Calculated properties

crystal & space group & system & theory & remark & result \\
\hline
triclinic sodium manganese dioxide & #2 & - & PBEsol & - & longest Na–neighbour distance in the first coordination sphere 2.411 Å \\
orthorhombic NaLiMg$_2$F$_6$ & #38 & at a pressure of 10 GPa & r2SCAN & - & longest Na–neighbour distance in the first coordination sphere 2.500 Å; relative change in volume ΔV/V$_0$ -10.12 % \\
orthorhombic NaFeMnO$_4$ & #74 & ε_[001] = +1.5%, uniaxial & PBE & - & longest Na–neighbour distance in the first coordination sphere 2.177 Å; mean transverse strain ε$_{trans}$ -0.642 % \\
orthorhombic NaLiSi$_2$ & #44 & at a pressure of 6 GPa & PBE & - & longest Na–neighbour distance in the first coordination sphere 2.839 Å; relative change in volume ΔV/V$_0$ -24.47 % \\
orthorhombic Na$_3$LiZn$_2$S$_4$ & #44 & at a pressure of 10 GPa & PBEsol & - & longest Na–neighbour distance in the first coordination sphere 3.305 Å; relative change in volume ΔV/V$_0$ -17.18 % \\
NaCO2 & P21/c & under uniaxial strain of -0.5% in the [010] direction & PBEsol & - & longest Na–neighbour distance in the first coordination sphere 2.528 Å; mean transverse strain ε$_{trans}$ 0.207 % \\
triclinic Na$_4$TeO$_5$ & #2 & (100) biaxial strain, ε = -2.4% & PBE & - & longest Na–neighbour distance in the first coordination sphere 2.688 Å; lattice strain Δd/d$_0$ of the (100) planes 1.112 % \\
thenardite (sodium sulfate) & #70 & (001) biaxial strain, ε = +1.5% & r2SCAN & - & longest Na–neighbour distance in the first coordination sphere 2.510 Å; lattice strain Δd/d$_0$ of the (001) planes -0.532 % \\
monoclinic Na$_5$Cl$_3$I$_2$ & #12 & (001) biaxial strain, ε = -1% & PBE & - & longest Na–neighbour distance in the first coordination sphere 3.312 Å; lattice strain Δd/d$_0$ of the (001) planes 0.803 % \\
NaLi2F3 & Immm & at 3 GPa & PBEsol & - & longest Na–neighbour distance in the first coordination sphere 2.199 Å; relative change in volume ΔV/V$_0$ -4.405 % \\
Na2ZnBr4 & Pnma & - & PBEsol & - & longest Na–neighbour distance in the first coordination sphere 3.000 Å \\
tetragonal KNaLi$_2$Se$_2$ & #99 & (001) biaxial strain, ε = -2% & PBE & doubtful & longest Na–neighbour distance in the first coordination sphere 3.927 Å \\